DFT results

Compound & Space group & System & Theory & Calculated minimum direct band gap [eV] \\
\hline
In4AlGaP2As4 & Cm & - & HSE & 0.964 \\
Sn4ZrS5Se5 & P3m1 & - & HSE06+D3(BJ) & 1.600 \\
LaYO3 & P3m1 & biaxially strained by -2.25% in the (0001) plane & HSE & 5.995 \\
ScAsO3 & R3m & - & GGA-PBEsol & 4.417 \\
Hf3ZrO8 & P-4m2 & -2.25% biaxial strain parallel to (100), zero out-of-plane strain & LDA & 4.245 \\
CaV2PdO8 & P-3 & fixed BaV2PdO8 cell & HSE & 3.462 \\
SnGeSi6 & Pm & [100], [001] shear strain component = +0.75% & LC-ωPBE & 4.891 \\
RuIn3 & P42/mnm & +1.6% uniaxial strain along [110] & rMS-RPBEl & 0.627 \\
Pb2Mg2STe2Se & Amm2 & - & rSCAN & 1.017 \\
CsTlTiF6 & P312 & - & r²SCAN & 4.290 \\
Sn2BiNbO6 & R3 & - & TASK & 3.056 \\
In2AlP3 & C2221 & - & HSE & 2.193 \\
NaRhS2 & P-3m1 & - & PBE0 & 2.977 \\
Zn8SeTe7 & P3m1 & -3% biaxial strain parallel to (10-10), zero out-of-plane strain & GW (G₀W₀@r2SCAN) & 1.857 \\
MgY4Se7 & Cm & +2% strain applied along the [010] axis & HSE & 1.954 \\
PdS2Cl6 & P-1 & P = 2 GPa & HSE06+D3 & 2.942 \\